DFT results

Crystal, Space group, Method, Remark, Result
InCaLi2, "Fm-3m, #225", r2SCAN, -, optical reflectivity R at 450 nm 44 %; optical reflectivity R at 550 nm 46 %; optical reflectivity R at 633 nm 46 %; optical reflectivity R at 650 nm 45 %
Bi2O6S, "C2/c, #15", GW (G0W0@r2SCAN), -, calculated electronic band gap 4.58 eV
PtTi3N, "Cmcm, #63", r2SCAN, -, "L* 79; CIELAB a* -1; CIELAB b* (+ yellow, − blue) 8; chroma (C*ab) 8"
PmLaK2Te4, "P2/m, #10", HSE06, 4f levels left out, calculated electronic band gap 2.01 eV